* reaction Ru(dmbd)(CO)3* → Ru(CH3C(CH)C(CH2)CH3)(CO)3* + H* on Ru(0001) precovered with 7.5 O per nm², 1.59 nm² cell, dmbd: 2,3-dimethylbutadiene: RPBE//rev-vdW-DF2 (remark: it binds differently on the clean surface) difference in gas-referenced transition-state energy between the covered and clean surfaces (covered − clean) 1.97 eV
* reaction CH3OH* → CH3* + OH* on Ir(111) precovered with 1.9 (EtCp) per nm², supercell area of 1.61 nm²: r2SCAN+rVV10//rev-vdW-DF2 (remark: the same calculation in rev-vdW-DF2 missed its lab check on clean surfaces' barriers; it binds differently on the clean surface; the clean surface's cell may differ in width) difference in gas-referenced transition-state energy between the covered and clean surfaces (covered − clean) -0.13 eV
* reaction MoCl* → Mo* + Cl* on Si-terminated tetragonal MoSi2(112) precovered with 7.3 Si per nm², supercell area of 1.24 nm²: r2SCAN+rVV10//rev-vdW-DF2 (remark: the same calculation in rev-vdW-DF2 missed its lab check on clean surfaces' barriers; the saddle has no imaginary mode on a rigid slab; the surface itself rearranges; the layer rearranges into a higher form than its reference, and a lower one may exist; the search may have missed a lower arrangement of the layer) difference in gas-referenced transition-state energy between the covered and clean surfaces (covered − clean) -1.04 eV
* ALD surface step MoOCl4* + B* → MoOCl3* + BCl* on Mo(110) with 23.2 nm⁻² of preadsorbed B, supercell area of 1.12 nm²: RPBE//rev-vdW-DF2 (remark: the barrier may be too high, as the path starts above the reactants' lowest state; the clean surface was searched harder than the layer; DFT didn't follow the whole path; it binds differently on the clean surface) difference in gas-referenced transition-state energy between the covered and clean surfaces (covered − clean) 3.07 eV
* hydrogen transfer to the surface (SiH4* → SiH3* + H*) on Si-terminated C54-TiSi2(111) with an initial Br adatom density of 8.8 nm⁻², supercell area of 1.36 nm²: RPBE//rev-vdW-DF2 (remark: the layer has a lower arrangement that the search missed; the barrier may be too high, as the path starts above the reactants' lowest state; the surface itself rearranges; counts from the reactant's rearranged layer; the top may be too high, as its layer is in a higher form than the reactant's; the search may have missed a lower arrangement of the layer; may include a further rebuilding of the surface; the layer is metastable; the clean surface's value is doubtful) difference in gas-referenced transition-state energy between the covered and clean surfaces (covered − clean) 2.14 eV
* N2(a) → 2 N(a) over Rh(111) predosed with Cl to 7.0 atoms/nm², supercell area of 1.01 nm²: rev-vdW-DF2 (remark: this method missed its lab check on clean surfaces' barriers; the layer rearranges into a higher form than its reference, and a lower one may exist; it binds differently on the clean surface) difference in gas-referenced transition-state energy between the covered and clean surfaces (covered − clean) 1.56 eV
* SiH3N(CH3)2* dissociation to SiH2N(CH3)2* and H* on the Ni/Si-terminated NiSi(111) surface at a preadsorbed CH2CHCH2 coverage of 1.7 nm⁻², supercell area of 1.16 nm²: r2SCAN+rVV10//rev-vdW-DF2 (remark: the same calculation in rev-vdW-DF2 missed its lab check on clean surfaces' barriers; it binds differently on the clean surface; the clean surface's value is doubtful) difference in gas-referenced transition-state energy between the covered and clean surfaces (covered − clean) 0.32 eV
* the reaction AlH3(N(CH3)3)* → AlH3* + N(CH3)3* on Al-terminated θ-CuAl2(001) precovered with 1.1 acac per nm², 1.83 nm² cell, acac: acetylacetonate: optB88-vdW//rev-vdW-DF2 (remark: the same calculation in rev-vdW-DF2 missed its lab check on clean surfaces' barriers; only an estimate, as no saddle converged; the clean surface's cell may differ in width) difference in gas-referenced transition-state energy between the covered and clean surfaces (covered − clean) 0.25 eV
* reaction H2* → 2 H* on Si-terminated CoSi2(111) precovered with 8.1 Cl per nm², supercell area of 1.12 nm²: optB88-vdW//rev-vdW-DF2 (remark: the same calculation in rev-vdW-DF2 missed its lab check on clean surfaces' barriers; the surface itself rearranges; the clean surface was searched harder than the layer; DFT didn't follow the whole path; the clean surface's value is doubtful) difference in gas-referenced transition-state energy between the covered and clean surfaces (covered − clean) 0.43 eV